Computed values

compound	theory	remark	result
Ag2BaSnSe4(001) covered by KBr(100)	r2SCAN+rVV10	-	work of separation W$_{sep}$ 0.22 J m-2; minimum atom–atom distance between film and substrate 3.12 Å; interface dipole barrier -1.02 eV
Al (111) deposited on Al$_{2}$O$_{3}$ (100) (β-gallia structure)	r2SCAN+rVV10	-	equilibrium interfacial distance d$_{0}$ 2.84 Å
Au3In on AlGaAs2(001)	r2SCAN with HSE06 band edges	this method failed its lab check	Schottky barrier Φ$_{n}$ 1.08 eV; Schottky barrier Φ$_{p}$ 0.66 eV
YSb contact to Si (001)	r²SCAN	-	interfacial energy σ 0.78 J m-2